First-principles data

BeSrSbH (space group P3m1, no. 156), uniaxial strain ∥ [0001]: +1.5%
functional: r2SCAN+rVV10
calculated lowest direct band-gap energy E_dir: 2.380 eV

Ga3AlP2As2 (space group R3m), +2% biaxial strain in the (11-20) plane
functional: PBEsol
frequency of the lowest Γ-point optical mode (negative values denote imaginary frequencies): 54.46 cm-1